CdSHCl (space group P6₃mc)
functional: r2SCAN+rVV10
average electron effective mass: 0.33 m₀

AuCs₃I₂ (space group Amm2)
functional: r2SCAN+rVV10
average electron effective mass: 0.75 m₀

BeSiN₂ (space group Pbam)
functional: HSE06 with spin-orbit coupling where it matters, over all directions
average electron effective mass: 0.50 m₀

Nb₄InTe₄Se₄ (space group R3m)
functional: r2SCAN+rVV10
average electron effective mass: 5.84 m₀

BaTa2Se4 (space group Pbcm), carriers: electrons
functional: HSE06 with spin-orbit coupling where it matters, over all directions
average electron effective mass: 0.80 m₀

AlGa₃Sm₄Sr₄O₁₆ (space group Cm)
functional: r2SCAN, over all directions
average electron effective mass: 0.68 m₀

ordered Mg₀.₅Zn₀.₅O (space group Cmmm)
functional: r2SCAN+rVV10
average electron effective mass: 0.32 m₀

hexagonal DyO₃H₃ (space group P6₃/m)
functional: r2SCAN+rVV10, without spin-orbit coupling, over all directions
average electron effective mass: 0.59 m₀

Ti₂Bi₂NaKO₈ (space group P2₁)
functional: r2SCAN+rVV10
average electron effective mass: 1.18 m₀

Bi₂Ca₄O₉ (space group P3̄c1)
functional: r2SCAN, without spin-orbit coupling, over all directions
average electron effective mass: 0.54 m₀

zircon-type YAsO₄ (space group I4₁/amd)
functional: HSE06 with spin-orbit coupling where it matters, over all directions
average electron effective mass: 0.48 m₀

LiGaGe2N4 (space group I-4)
functional: r2SCAN, without spin-orbit coupling, over all directions
average electron effective mass: 0.25 m₀

6H-BN
functional: r2SCAN+rVV10, without spin-orbit coupling, over all directions
average electron effective mass: 0.63 m₀

TbCsTeI₂ (space group Pnma)
functional: r2SCAN+rVV10
average electron effective mass: 0.79 m₀

Al₃Be₂Zn₂Li₃S₁₀ (space group P2₁)
functional: r2SCAN, without spin-orbit coupling, over all directions
average electron effective mass: 0.43 m₀

TlGa₂B₃O₉ (space group P6̄2c)
functional: r2SCAN+rVV10
average electron effective mass: 0.74 m₀

NiMg₃O₄ (space group Pm3̄m)
functional: r2SCAN+U+rVV10, without spin-orbit coupling, over all directions
average electron effective mass: 1.60 m₀

BeNa₂SiSe₄ (space group C2)
functional: r2SCAN, without spin-orbit coupling, over all directions
average electron effective mass: 0.52 m₀

CdMg₂O₃ (space group P3̄m1)
functional: r2SCAN+rVV10
average electron effective mass: 0.34 m₀

Ga₁₂SrO₁₉ (space group P6₃/mmc)
functional: r²SCAN
average electron effective mass: 0.29 m₀

BeSi₄O₉ (space group Aem2)
functional: HSE06 with spin-orbit coupling where it matters, over all directions
average electron effective mass: 0.52 m₀

Tl₂GeO₃ (space group P1̄), carriers: electrons
functional: HSE06 with spin-orbit coupling where it matters, over all directions
average electron effective mass: 0.65 m₀

ZnSb2O4 (space group P42/mbc)
functional: r²SCAN
average electron effective mass: 1.40 m₀

Cu₂LuDyO₄ (space group R3̄m)
functional: r2SCAN, over all directions
average electron effective mass: 0.72 m₀

RuBi₃Ag₂₀F₃₂ (space group I4̄)
functional: r2SCAN, without spin-orbit coupling, over all directions
remark: or more
average electron effective mass: 50.00 m₀

ordered Mg₀.₇Zn₀.₃O (space group Pmmn), carriers: electrons
functional: HSE06 with spin-orbit coupling where it matters, over all directions
average electron effective mass: 0.51 m₀

rh-In₂O₃
functional: HSE06 with spin-orbit coupling where it matters, over all directions
average electron effective mass: 0.21 m₀
expt.: In2O3 (Ia-3): electron mass 0.3 m_e (density-of-states)

GaZn₃Mg₈Se₁₂ (space group Cm)
functional: r2SCAN, without spin-orbit coupling, over all directions
average electron effective mass: 0.48 m₀

Sn₃S₂O₂₄Se₄ (space group P1̄)
functional: r2SCAN+rVV10
average electron effective mass: 0.61 m₀

Sr₆Si₂O₉Te (space group Fm3̄m)
functional: HSE06 with spin-orbit coupling where it matters, over all directions
average electron effective mass: 0.45 m₀

Ga₂SiO₅ (space group Pnma), carriers: electrons
functional: HSE06 with spin-orbit coupling where it matters, over all directions
average electron effective mass: 0.37 m₀

BeCN₂ (space group Pna2₁)
functional: r²SCAN
average electron effective mass: 0.63 m₀